Computed values

CsNaSnF6 in Pbcn by r2SCAN, harmonic -> one-dimensional root-mean-square displacement of tin at 298 K from r2SCAN 0.111 Å
ZnSnO2F2 in Pmma, element: Sn by r2SCAN, harmonic -> one-dimensional root-mean-square displacement of tin at 298 K from r2SCAN 0.058 Å